Computed values

compound	space group	case	functional	remark	result
PbGeSi₃	R3m	-	r2SCAN meta-GGA	doubtful; metallic, and in good metals electrons carry most of the heat; the lattice part leaves out scattering by electrons, so may be too high	average κ_L at 300 K 17.13 W m-1 K-1; κ_ph(300 K) perpendicular to the c axis 23.17 W m-1 K-1; lattice thermal conductivity in the c direction at 300 K 5.049 W m-1 K-1; orientation-averaged phonon thermal conductivity at 300 K for isotopically pure material 18.30 W m-1 K-1
GaAlO₃	R-3	-	PET-OMat-S (machine-learned potential)	-	average κ_L at 300 K 12.35 W m-1 K-1; κ_ph(300 K) perpendicular to the c axis 11.81 W m-1 K-1; lattice thermal conductivity in the c direction at 300 K 13.44 W m-1 K-1; orientation-averaged phonon thermal conductivity at 300 K for isotopically pure material 12.44 W m-1 K-1
Zn3SSe2	Imm2	-	PET-MAD-S 1.6+D3(BJ) (machine-learned potential)	-	average κ_L at 300 K 18.88 W m-1 K-1; orientation-averaged phonon thermal conductivity at 300 K for isotopically pure material 19.86 W m-1 K-1
CuGa₅Te₈	P-42m	-	PET-OMat-S (machine-learned potential)	-	average κ_L at 300 K 3.541 W m-1 K-1; κ_ph(300 K) perpendicular to the c axis 3.788 W m-1 K-1; lattice thermal conductivity in the c direction at 300 K 3.047 W m-1 K-1; orientation-averaged phonon thermal conductivity at 300 K for isotopically pure material 3.596 W m-1 K-1
In₃PAs₂	P3m1	-	PET-MAD-S 1.6 (machine-learned potential)	-	average κ_L at 300 K 23.98 W m-1 K-1; κ_ph(300 K) perpendicular to the c axis 24.11 W m-1 K-1; lattice thermal conductivity in the c direction at 300 K 23.71 W m-1 K-1; orientation-averaged phonon thermal conductivity at 300 K for isotopically pure material 24.02 W m-1 K-1
TeO3	P6322	-	PET-OMAD-S (machine-learned potential)	-	average κ_L at 300 K 28.02 W m-1 K-1; κ_ph(300 K) perpendicular to the c axis 19.84 W m-1 K-1; lattice thermal conductivity in the c direction at 300 K 44.40 W m-1 K-1; orientation-averaged phonon thermal conductivity at 300 K for isotopically pure material 29.05 W m-1 K-1
Na₂Li₂HfO₄	C2/m	-	r2SCAN meta-GGA	-	average κ_L at 300 K 9.278 W m-1 K-1; orientation-averaged phonon thermal conductivity at 300 K for isotopically pure material 9.324 W m-1 K-1
Al4P3As	R3m	at 2 GPa	PET-OMAD-S+D3(BJ) (machine-learned potential)	-	average κ_L at 300 K 37.71 W m-1 K-1; κ_ph(300 K) perpendicular to the c axis 45.05 W m-1 K-1; orientation-averaged phonon thermal conductivity at 300 K for isotopically pure material 37.71 W m-1 K-1